Relaxed structures from a DFT study of Be on Al's site in In3AlAs4 (P-43m)

They can include metastable forms and reference structures, such as a clean host or a free molecule. Learned potentials proposed many of the starting structures, and made any amorphous part.

A periodic cell (Al5As24BeIn18, charge -1), relaxed in r2SCAN+rVV10 with forces of up to 0.18 eV/Å left:
48
Lattice="-5.9727 -5.9727 5.9727 -5.9727 5.9727 5.9727 -5.9727 0 -11.9455" pbc="T T T"
In -8.914 -0.031 -8.999
As -7.419 1.446 -7.403
In -9.011 -3.032 -5.953
Al -5.987 0.006 -5.972
In -9.008 3.03 -6.015
As -10.618 -4.638 -4.642
As -7.422 -1.447 -4.552
As -10.518 1.444 -4.543
As -4.535 1.421 -4.525
In -11.928 -3.03 -3.037
In -5.967 -2.975 -2.982
In -8.964 0.002 -2.991
In -11.984 3.033 -3.032
In -2.938 0.038 -2.942
As -13.383 1.448 -1.455
As -10.527 -1.446 -1.448
As -4.528 -1.421 -1.422
As -7.404 1.43 -1.425
As -10.525 4.553 -1.44
In -8.961 -2.99 -0.003
Al -11.959 0.005 -0.021
Al -5.962 0.005 0.02
In -8.963 3.003 -0.002
As -1.326 -1.322 1.327
As -13.393 -1.422 1.42
As -7.394 -1.449 1.446
As -10.516 1.427 1.424
As -7.397 4.55 1.438
As -4.536 1.446 1.453
In -14.981 0.036 2.94
In -11.954 -2.975 2.977
In -5.992 -3.031 3.035
In -8.955 0.001 2.989
In -5.935 3.034 3.029
As -4.53 -1.424 4.529
As -13.384 1.421 4.522
As -7.399 1.443 4.54
As -7.301 -4.639 4.641
As -10.501 -1.446 4.55
In -8.912 -3.033 5.948
Be -5.974 -5.965 5.976
Al -11.935 0.006 5.972
Al -5.974 -0.002 5.973
In -8.911 3.03 6.009
As -7.419 -1.427 7.414
As -10.499 1.448 7.4
In -9.004 -0.029 8.995
As -10.619 -1.32 10.615

A periodic cell (Al11As48BeIn36, charge -1), relaxed in r2SCAN+rVV10:
96
Lattice="5.9727 11.9455 5.9727 5.9727 5.9727 -11.9455 -5.9727 11.9455 -5.9727" pbc="T T T"
As 1.425 16.494 -13.384
In 2.981 14.937 -11.956
Al 0 17.919 -11.952
In 2.989 20.906 -11.954
As 4.549 10.51 -10.522
As 1.427 13.377 -10.516
As -1.43 16.492 -10.521
As 4.545 16.49 -10.518
As 1.429 19.349 -10.518
As 4.545 22.463 -10.518
In 6.002 8.916 -9.005
In 2.992 11.939 -8.967
In -0.011 14.929 -8.954
In 5.984 14.941 -8.954
In 2.986 17.921 -8.958
In 5.98 20.908 -8.96
In 2.988 23.898 -8.96
In 5.945 26.922 -9.006
As 4.548 7.399 -7.412
As 1.426 10.518 -7.403
As 7.396 10.504 -7.419
As -1.438 13.372 -7.398
As 4.547 13.375 -7.405
As 1.423 16.494 -7.397
As 7.412 16.495 -7.397
As 4.545 19.35 -7.4
As 1.431 22.464 -7.401
As 7.415 22.452 -7.39
As 4.556 25.333 -7.415
In 2.992 8.956 -5.984
Be -5.973 11.944 -5.971
Al -0.005 11.946 -5.974
Al 5.986 11.946 -5.982
In 2.988 14.933 -5.973
Al -0.008 17.919 -5.961
Al 5.979 17.919 -5.973
In 2.986 20.904 -5.964
In 9.004 20.862 -6.002
Al 5.971 23.889 -5.974
In -3.032 14.887 -5.945
In 9.008 14.978 -5.946
As 4.549 10.522 -4.551
As -4.638 13.281 -4.638
As 7.418 13.387 -4.56
As -1.446 16.476 -4.552
As 10.611 16.585 -4.638
As 1.429 7.404 -4.546
As -1.438 10.522 -4.549
As 1.427 13.377 -4.544
As 4.546 16.491 -4.544
As 7.409 19.346 -4.548
As 1.414 19.36 -4.528
As 4.531 22.474 -4.531
In 2.98 5.966 -2.982
In -0.01 8.965 -2.993
In 5.973 8.961 -2.986
In 2.989 11.948 -2.988
In -3.031 11.974 -3.032
In -0.008 14.934 -2.985
In 5.983 14.932 -2.988
In -2.979 17.923 -2.98
In 2.987 17.925 -2.986
In 9.003 17.892 -3.033
In 5.973 20.898 -2.994
In 0.027 20.951 -2.94
In 2.941 23.865 -2.944
As 1.425 4.537 -1.425
As -1.43 7.401 -1.43
As 4.541 7.403 -1.426
As 1.429 10.517 -1.429
As -1.441 13.363 -1.441
As 4.546 13.378 -1.429
As 1.429 16.49 -1.429
As 7.417 16.501 -1.442
As -1.425 19.356 -1.426
As 4.532 19.36 -1.418
As 1.336 22.557 -1.336
Al 0.001 5.97 0
In 2.992 8.967 0.011
Al 0.001 11.949 0
Al 5.974 11.946 0.005
In 2.987 14.935 0.007
In 8.954 14.925 0
Al 0 17.923 -0.001
Al 5.973 17.916 -0.003
In 2.941 20.949 -0.029
As 1.43 7.402 1.43
As 4.549 10.523 1.437
As 1.44 13.365 1.44
As 7.398 13.372 1.436
As 4.557 16.479 1.44
As 1.425 19.355 1.424
In 3.031 11.976 3.03
In 5.945 14.889 3.03
In 2.98 17.92 2.978
As 4.638 13.282 4.637

A periodic cell (Al5As24BeIn18, charge -1), relaxed in HSE06 with forces of up to 0.17 eV/Å left:
48
Lattice="-5.9727 -5.9727 5.9727 -5.9727 5.9727 5.9727 -5.9727 0 -11.9455" pbc="T T T"
In -8.914 -0.031 -8.999
As -7.419 1.446 -7.403
In -9.011 -3.032 -5.953
Al -5.987 0.006 -5.972
In -9.008 3.03 -6.015
As -10.618 -4.638 -4.642
As -7.422 -1.447 -4.552
As -10.518 1.444 -4.543
As -4.535 1.421 -4.525
In -11.928 -3.03 -3.037
In -5.967 -2.975 -2.982
In -8.964 0.002 -2.991
In -11.984 3.033 -3.032
In -2.938 0.038 -2.942
As -13.383 1.448 -1.455
As -10.527 -1.446 -1.448
As -4.528 -1.421 -1.422
As -7.404 1.43 -1.425
As -10.525 4.553 -1.44
In -8.961 -2.99 -0.003
Al -11.959 0.005 -0.021
Al -5.962 0.005 0.02
In -8.963 3.003 -0.002
As -1.326 -1.322 1.327
As -13.393 -1.422 1.42
As -7.394 -1.449 1.446
As -10.516 1.427 1.424
As -7.397 4.55 1.438
As -4.536 1.446 1.453
In -14.981 0.036 2.94
In -11.954 -2.975 2.977
In -5.992 -3.031 3.035
In -8.955 0.001 2.989
In -5.935 3.034 3.029
As -4.53 -1.424 4.529
As -13.384 1.421 4.522
As -7.399 1.443 4.54
As -7.301 -4.639 4.641
As -10.501 -1.446 4.55
In -8.912 -3.033 5.948
Be -5.974 -5.965 5.976
Al -11.935 0.006 5.972
Al -5.974 -0.002 5.973
In -8.911 3.03 6.009
As -7.419 -1.427 7.414
As -10.499 1.448 7.4
In -9.004 -0.029 8.995
As -10.619 -1.32 10.615

A periodic cell (Al5As24BeIn18, net moment 1 μB), relaxed in HSE06 with forces of up to 0.15 eV/Å left:
48
Lattice="-5.9727 -5.9727 5.9727 -5.9727 5.9727 5.9727 -5.9727 0 -11.9455" pbc="T T T"
In -8.915 -0.035 -8.996
As -10.503 -1.419 -7.412
As -7.416 1.452 -7.404
In -9.007 -3.037 -5.951
Al -5.989 0.007 -5.971
In -9.011 3.016 -6.017
As -10.622 -4.635 -4.647
As -7.419 -1.442 -4.551
As -10.521 1.443 -4.543
As -4.534 1.425 -4.527
In -11.925 -3.033 -3.039
In -5.965 -2.984 -2.978
In -8.962 -0.001 -2.99
In -11.986 3.023 -3.032
In -2.939 0.035 -2.943
As -13.384 1.451 -1.455
As -10.528 -1.438 -1.448
As -4.526 -1.414 -1.418
As -7.401 1.432 -1.425
As -10.528 4.56 -1.441
In -8.961 -2.992 -0.002
Al -11.96 0.005 -0.024
Al -5.961 0.006 0.024
In -8.963 2.993 -0.002
As -1.327 -1.314 1.326
As -13.395 -1.416 1.416
As -7.392 -1.441 1.446
As -10.519 1.43 1.423
As -7.395 4.558 1.438
As -4.534 1.45 1.453
In -14.98 0.034 2.94
In -11.954 -2.982 2.976
In -5.992 -3.034 3.034
In -8.957 -0.002 2.987
In -5.933 3.023 3.028
As -13.387 1.424 4.525
As -7.399 1.443 4.54
As -7.296 -4.636 4.645
As -10.502 -1.441 4.55
In -8.911 -3.039 5.947
Be -5.974 -5.968 5.974
Al -11.933 0.006 5.971
Al -5.974 -0.002 5.972
In -8.909 3.017 6.011
As -7.418 -1.419 7.412
As -10.502 1.45 7.401
In -9.005 -0.035 8.994
As -10.621 -1.314 10.617

A periodic cell (Al5As24BeIn18, charge -1), relaxed in DD-RSH-CAM with forces of up to 0.11 eV/Å left:
48
Lattice="-5.9727 -5.9727 5.9727 -5.9727 5.9727 5.9727 -5.9727 0 -11.9455" pbc="T T T"
In -8.914 -0.031 -8.999
As -7.419 1.446 -7.403
In -9.011 -3.032 -5.953
Al -5.987 0.006 -5.972
In -9.008 3.03 -6.015
As -10.618 -4.638 -4.642
As -7.422 -1.447 -4.552
As -10.518 1.444 -4.543
As -4.535 1.421 -4.525
In -11.928 -3.03 -3.037
In -5.967 -2.975 -2.982
In -8.964 0.002 -2.991
In -11.984 3.033 -3.032
In -2.938 0.038 -2.942
As -13.383 1.448 -1.455
As -10.527 -1.446 -1.448
As -4.528 -1.421 -1.422
As -7.404 1.43 -1.425
As -10.525 4.553 -1.44
In -8.961 -2.99 -0.003
Al -11.959 0.005 -0.021
Al -5.962 0.005 0.02
In -8.963 3.003 -0.002
As -1.326 -1.322 1.327
As -13.393 -1.422 1.42
As -7.394 -1.449 1.446
As -10.516 1.427 1.424
As -7.397 4.55 1.438
As -4.536 1.446 1.453
In -14.981 0.036 2.94
In -11.954 -2.975 2.977
In -5.992 -3.031 3.035
In -8.955 0.001 2.989
In -5.935 3.034 3.029
As -4.53 -1.424 4.529
As -13.384 1.421 4.522
As -7.399 1.443 4.54
As -7.301 -4.639 4.641
As -10.501 -1.446 4.55
In -8.912 -3.033 5.948
Be -5.974 -5.965 5.976
Al -11.935 0.006 5.972
Al -5.974 -0.002 5.973
In -8.911 3.03 6.009
As -7.419 -1.427 7.414
As -10.499 1.448 7.4
In -9.004 -0.029 8.995
As -10.619 -1.32 10.615

A periodic cell (Al5As24BeIn18, net moment 1 μB), relaxed in DD-RSH-CAM:
48
Lattice="-5.9727 -5.9727 5.9727 -5.9727 5.9727 5.9727 -5.9727 0 -11.9455" pbc="T T T"
In -8.915 -0.035 -8.996
As -10.503 -1.419 -7.412
As -7.416 1.452 -7.404
In -9.007 -3.037 -5.951
Al -5.989 0.007 -5.971
In -9.011 3.016 -6.017
As -10.622 -4.635 -4.647
As -7.419 -1.442 -4.551
As -10.521 1.443 -4.543
As -4.534 1.425 -4.527
In -11.925 -3.033 -3.039
In -5.965 -2.984 -2.978
In -8.962 -0.001 -2.99
In -11.986 3.023 -3.032
In -2.939 0.035 -2.943
As -13.384 1.451 -1.455
As -10.528 -1.438 -1.448
As -4.526 -1.414 -1.418
As -7.401 1.432 -1.425
As -10.528 4.56 -1.441
In -8.961 -2.992 -0.002
Al -11.96 0.005 -0.024
Al -5.961 0.006 0.024
In -8.963 2.993 -0.002
As -1.327 -1.314 1.326
As -13.395 -1.416 1.416
As -7.392 -1.441 1.446
As -10.519 1.43 1.423
As -7.395 4.558 1.438
As -4.534 1.45 1.453
In -14.98 0.034 2.94
In -11.954 -2.982 2.976
In -5.992 -3.034 3.034
In -8.957 -0.002 2.987
In -5.933 3.023 3.028
As -13.387 1.424 4.525
As -7.399 1.443 4.54
As -7.296 -4.636 4.645
As -10.502 -1.441 4.55
In -8.911 -3.039 5.947
Be -5.974 -5.968 5.974
Al -11.933 0.006 5.971
Al -5.974 -0.002 5.972
In -8.909 3.017 6.011
As -7.418 -1.419 7.412
As -10.502 1.45 7.401
In -9.005 -0.035 8.994
As -10.621 -1.314 10.617
